First-principles data

formula; space group; functional; density [g/cm³]; energy above competing phases [meV/atom]; cohesive energy [eV/atom]
Ca3O6Tl2; #55; r²SCAN; 6.68; -2; 4.63